Calculated properties

formula & system & functional & remark & formation energy at the electrode's Fermi level (against hcp Mg and hcp Hf) [eV] \\
\hline
Mg on Hf's site in a stack of amorphous HfO2 between TiN(001) electrodes with 5.2 more O per nm² & 3.1 Å from the electrode's outer plane at interface 1, in the amorphous HfO2, at a site bonded to 1 N + 7 O, 8.6×10¹³ per cm² & GGA-PBEsol & one site in one model; includes a wider rearrangement of the stack; not checked against measurements & 3.35 \\